optB88-vdW run on VAsBr (P3m1), +2% uniaxial strain along [1-100], other dimensions held finished: density of states within about 0.2 eV of the Fermi energy = 0.702 states/eV per atom, mean Fermi speed = 1.781 10⁵ m/s, spin polarization near the Fermi level = 45.48 %, largest local spin magnetic moment μ_spin = 0.862 μB
PBE run on ordered Hf0.5Ti0.5Si2 (Amm2) finished: density of states within about 0.2 eV of the Fermi energy = 0.238 states/eV per atom